Calculated properties

1. the aqueous oxidation of the Si-Si bond of Si(SiH3)2F-SiH3 (a cluster model of silicon) by peracetic acid with HF, 3 further explicit waters, etchant at 1 mol/L, its parts already together, multistep oxidation: LC-ωPBE-D3(BJ)/SMD//B3LYP-D4 (remark: this method missed its lab check) Gibbs free energy of association of the separated reactants into the reactant complex at 25 °C 18.8 kJ mol⁻¹, G_rel of the intermediate (adduct, 25 °C, separated reactants as reference) 41.2 kJ mol⁻¹, Gibbs free energy of TS2 (Si–O bond formation, Si–Si and O–O bond cleavage, 3 H transfers) relative to the separated reactants at 25 °C 99.7 kJ mol⁻¹, G(product complex) − G(separated reactants) at 25 °C -497.2 kJ mol⁻¹
2. the aqueous cleavage of the Si-O bond of Si(OSiH3)(OH)2-OH (a cluster model of SiO2) by water (helped by H3PO4), 3 further explicit waters, etchant at 1 mol/L, associative path: PBE0-D3(BJ)/SMD//B3LYP-D4 (remark: this method missed its lab check) Gibbs free energy of association of the separated reactants into the reactant complex at 25 °C 10.4 kJ mol⁻¹, G_rel of the intermediate (adduct, 25 °C, separated reactants as reference) 77.5 kJ mol⁻¹, G(product complex) − G(separated reactants) at 25 °C 12.1 kJ mol⁻¹
3. Ge-H cleavage, Ge(GeH3)3-H cluster for Ge, OH⁻ with N(CH3)4⁺, aqueous, 3 additional explicit water molecules, 1 M preassociated etchant, direct pathway without adduct formation: PBE0-D3(BJ)/SMD//B3LYP-D4 (remark: this method missed its lab check) Gibbs free energy of association of the separated reactants into the reactant complex at 25 °C 21.0 kJ mol⁻¹, G(intermediate) − G(separated reactants) at 25 °C (bond broken, new group on the center) 108.7 kJ mol⁻¹, relative Gibbs energy of TS2 (hydrogen transfer, 25 °C, separated reactants as zero) 107.4 kJ mol⁻¹, G(product complex) − G(separated reactants) at 25 °C 17.6 kJ mol⁻¹
4. H3PO4-induced Ti–O bond scission in Ti(OH)3-OSi(OH)3 (a cluster representing titanium silicate) in water, 3 extra explicit H2O, [etchant] = 1 M, incoming ligand coordinates to the metal first: ωB97M-V/C-PCM//B3LYP-D4 (remark: this method missed its lab check; includes the metal's uptake of water; the metal may hold too few waters; forms with a further bridge, which can be much lower, were left out) Gibbs free energy of association of the separated reactants into the reactant complex at 25 °C -24.1 kJ mol⁻¹, free energy of intermediate 1 (bond not yet cleaved, new ligand other than water bound to the metal) at 25 °C with respect to the separated reactants -47.0 kJ mol⁻¹, Gibbs free energy change ΔG on going from the separated reactants to the second TS (Ti–O bond formation) at 25 °C -0.5 kJ mol⁻¹, ΔG(separated reactants → Int2) at 25 °C, with the bond still intact and a new ligand other than water on the metal -42.3 kJ mol⁻¹, Gibbs free energy of TS3 (H transfer) relative to the separated reactants at 25 °C -7.1 kJ mol⁻¹
5. aqueous scission of the silicon–nitrogen bond in SiF3-NHSi(CH3)3 (a molecular model for SiCN) by HF in the presence of H3O⁺, associative reaction path, 1 M etchant as a preformed complex, 3 added explicit waters: PBE0-D3(BJ)/SMD//B3LYP-D4 (remark: this method missed its lab check) Gibbs free energy of association of the separated reactants into the reactant complex at 25 °C 30.0 kJ mol⁻¹, G_rel of the intermediate (adduct, 25 °C, separated reactants as reference) -30.3 kJ mol⁻¹, Gibbs free energy of TS2 (Si–N bond cleavage) relative to the separated reactants at 25 °C 30.5 kJ mol⁻¹, G(product complex) − G(separated reactants) at 25 °C -73.8 kJ mol⁻¹
6. aqueous cleavage of the Si-N bond of Si(OSiH3)(NH2)2-NHSiH3 (a cluster model of silicon oxynitride) by HO2⁻ (keeping its O-O bond), with 3 extra explicit water molecules and 1 M etchant, via an associative route: ωB97M-V/SMD//B3LYP-D4 (remark: this method missed its lab check) Gibbs free energy of association of the separated reactants into the reactant complex at 25 °C 13.3 kJ mol⁻¹, activation free energy from the separated reactants to the first transition state (Si–O bond formation) at 25 °C 36.2 kJ mol⁻¹, G_rel of the 1st intermediate (adduct, T = 25 °C, referenced to separated reactants) 8.2 kJ mol⁻¹, Gibbs free energy change from the separated reactants to the second intermediate, an adduct, at 25 °C 43.2 kJ mol⁻¹, G_rel of the 3rd TS (Si-N bond-breaking step, T = 25 °C, zero at isolated reactants) 45.1 kJ mol⁻¹, G(product complex) − G(separated reactants) at 25 °C -7.4 kJ mol⁻¹
7. HF-induced Zr–O bond scission in Zr(OSiH3)2(OH)-OSiH3 (a cluster representing zirconium silicate) in water, 3 extra explicit H2O, [etchant] = 1 M, incoming ligand coordinates to the metal first: r2SCAN-D4/SMD//B3LYP-D4 (remark: this method missed its lab check; includes the metal's uptake of water; the metal may hold too few waters; forms with a further bridge, which can be much lower, were left out) Gibbs free energy of association of the separated reactants into the reactant complex at 25 °C -49.0 kJ mol⁻¹, activation free energy from the separated reactants to the first transition state (Zr–F bond formation) at 25 °C -4.7 kJ mol⁻¹, free energy of intermediate 1 (bond not yet cleaved, new ligand other than water bound to the metal) at 25 °C with respect to the separated reactants -67.2 kJ mol⁻¹, free energy at 25 °C of the second activated complex (2 hydrogen transfers) relative to the sum of the individual reactant free energies -43.4 kJ mol⁻¹, ΔG(separated reactants → Int2) at 25 °C, with the bond still intact and a new ligand other than water on the metal -43.2 kJ mol⁻¹, G_rel of the 3rd TS (Zr-O bond-breaking step, T = 25 °C, zero at isolated reactants) -15.4 kJ mol⁻¹
8. the aqueous cleavage of the Si-C bond of Si(CH3)(OH)2-CH3 (a cluster model of a low-k organosilicate) by HF2⁻, 3 further explicit waters, etchant at 1 mol/L, associative path: PBE0-D3(BJ)/SMD//B3LYP-D4 (remark: this method missed its lab check) Gibbs free energy of association of the separated reactants into the reactant complex at 25 °C 14.3 kJ mol⁻¹, activation free energy from the separated reactants to the first transition state (Si–F bond formation) at 25 °C 72.5 kJ mol⁻¹, G_rel of the intermediate (adduct, 25 °C, separated reactants as reference) 68.7 kJ mol⁻¹, free energy of the second transition state (Si–C bond breaking and hydrogen transfer) relative to the isolated reactants at 25 °C 158.0 kJ mol⁻¹, G(product complex) − G(separated reactants) at 25 °C -83.1 kJ mol⁻¹
9. reaction of F⁻ with the Si(SiH3)3–Br cluster model of halogen-etched Si that breaks the Si–Br bond in water, with 1 more explicit water and 1 M etchant, adduct-forming associative path: DLPNO-CCSD(T)/CBS//B3LYP-D4 plus ωB97M-V/SMD solvation (remark: this method missed its lab check; with so few waters the separated reactants lie too high, so the etchant seems too reactive) Gibbs free energy of association of the separated reactants into the reactant complex at 25 °C 27.9 kJ mol⁻¹, G_rel of the intermediate (adduct, 25 °C, separated reactants as reference) -73.8 kJ mol⁻¹, G(product complex) − G(separated reactants) at 25 °C -79.0 kJ mol⁻¹
10. the aqueous cleavage of the Zr-O bond of ZrF3-OZr(OH)3 (a cluster model of ZrO2) by OH⁻, 3 further explicit waters, etchant at 1 mol/L, hydrolysis: ωB97M-V/SMD//B3LYP-D4 (remark: this method missed its lab check; includes the metal's uptake of water; the metal may hold too few waters; forms with a further bridge, which can be much lower, were left out) Gibbs free energy of association of the separated reactants into the reactant complex at 25 °C -166.7 kJ mol⁻¹, ΔG(separated reactants → TS) at 25 °C for Zr–O rupture -105.1 kJ mol⁻¹
11. reaction in water in which H2O2, acting with the F⁻ anion, oxidizes the Si–Ge bond of SiH(GeH3)2-GeH3 (a molecular model of SiGe), 1 mol dm⁻³ preassociated etchant, 3 further water molecules treated explicitly, oxidation in more than one elementary step: LC-ωPBE-D3(BJ)/SMD//B3LYP-D4 (remark: this method missed its lab check) Gibbs free energy of association of the separated reactants into the reactant complex at 25 °C 19.2 kJ mol⁻¹, relative Gibbs free energy of TS1 (Si-O bond forming and 2 H transfers, 25 °C, separated reactants set to zero) 87.7 kJ mol⁻¹, G_rel of the intermediate (adduct, 25 °C, separated reactants as reference) 87.1 kJ mol⁻¹, ΔG(isolated reactants → TS2) at 25 °C (Ge-O formation, Si-Ge and O-O cleavage and H transfer in TS2) 137.5 kJ mol⁻¹, G(product complex) − G(separated reactants) at 25 °C -386.6 kJ mol⁻¹
12. the aqueous cleavage of the Si-N bond of SiCl(OH)2-NHSiH3 (a cluster model of nitride with leftover Cl) by two HF, 3 further explicit waters, etchant at 1 mol/L, its parts already together, associative path: r2SCAN-D4/SMD//B3LYP-D4 (remark: this method missed its lab check) Gibbs free energy of association of the separated reactants into the reactant complex at 25 °C 18.6 kJ mol⁻¹, relative Gibbs free energy of TS1 (Si-F bond forming and 2 H transfers, 25 °C, separated reactants set to zero) 43.9 kJ mol⁻¹, G_rel of the 1st intermediate (adduct, T = 25 °C, referenced to separated reactants) 4.6 kJ mol⁻¹, relative Gibbs energy of TS2 (hydrogen transfer, 25 °C, separated reactants as zero) 9.7 kJ mol⁻¹, Gibbs free energy change from the separated reactants to the second intermediate, an adduct, at 25 °C -18.3 kJ mol⁻¹, G_rel of the 3rd TS (Si-N bond-breaking step, T = 25 °C, zero at isolated reactants) -1.0 kJ mol⁻¹
13. cleavage of the Si–O bond by aqueous F⁻ in the Si(OSiH3)F2-OSiH3 cluster model of SiO2, with 4 extra explicit water molecules and 1 M etchant, via an associative route: ωB97M-V/SMD//B3LYP-D4 (remark: this method missed its lab check) Gibbs free energy of association of the separated reactants into the reactant complex at 25 °C 13.3 kJ mol⁻¹, activation free energy from the separated reactants to the first transition state (Si–F bond formation) at 25 °C 13.4 kJ mol⁻¹, G_rel of the 1st intermediate (adduct, T = 25 °C, referenced to separated reactants) -12.5 kJ mol⁻¹, Gibbs free energy change ΔG on going from the separated reactants to the second TS (Si–O bond formation) at 25 °C 8.4 kJ mol⁻¹, Gibbs free energy change from the separated reactants to the second intermediate, an adduct, at 25 °C -1.5 kJ mol⁻¹, TS3 Gibbs energy vs. free reactants (3 H transfers, 25 °C) 37.3 kJ mol⁻¹
14. the aqueous cleavage of the Si-O bond of SiF3-OSi(OH)3 (a cluster model of SiO2) by HF2⁻, 6 further explicit waters, etchant at 1 mol/L, associative path: ωB97M-V/C-PCM//B3LYP-D4 (remark: this method missed its lab check) Gibbs free energy of association of the separated reactants into the reactant complex at 25 °C 13.0 kJ mol⁻¹, activation free energy from the separated reactants to the first transition state (Si–F bond formation) at 25 °C 17.5 kJ mol⁻¹, G_rel of the 1st intermediate (adduct, T = 25 °C, referenced to separated reactants) -25.4 kJ mol⁻¹, Gibbs energy change from the separated reactants to transition state 2 (formation of the Si–F bond accompanied by hydrogen transfer) at 25 °C 0.7 kJ mol⁻¹, Gibbs free energy change from the separated reactants to the second intermediate, an adduct, at 25 °C -30.6 kJ mol⁻¹, Gibbs energy ΔG at 25 °C of the third intermediate (an adduct) referenced to infinitely separated reactants -44.4 kJ mol⁻¹
15. oxidation of the Si–Si bond in the silicon cluster model Si(SiH3)F2-SiH3 by HO2⁻ in aqueous solution, multistep oxidation in 1 M etchant with 4 extra explicit solvent waters: ωB97M-V/SMD//B3LYP-D4 (remark: this method missed its lab check) Gibbs free energy of association of the separated reactants into the reactant complex at 25 °C 17.0 kJ mol⁻¹, G_rel of the intermediate (adduct, 25 °C, separated reactants as reference) -49.0 kJ mol⁻¹, Gibbs free energy of TS2 (Si–O formation, Si–Si and O–O cleavage, H transfer) relative to the separated reactants at 25 °C -14.0 kJ mol⁻¹, G(product complex) − G(separated reactants) at 25 °C -597.8 kJ mol⁻¹
16. HF2⁻ attack on the Si–N bond of Si(SiH3)3–NHSiH3 (SiRN cluster model) in water, with 3 extra explicit water molecules and 1 M etchant, via an associative route: LC-ωPBE-D3(BJ)/SMD//B3LYP-D4 (remark: this method missed its lab check) Gibbs free energy of association of the separated reactants into the reactant complex at 25 °C 31.4 kJ mol⁻¹, ΔG_TS1 referenced to the separate reactants (Si–F bond making and H transfer, T = 25 °C) 48.0 kJ mol⁻¹, G_rel of the intermediate (adduct, 25 °C, separated reactants as reference) 6.5 kJ mol⁻¹, G(product complex) − G(separated reactants) at 25 °C -1.8 kJ mol⁻¹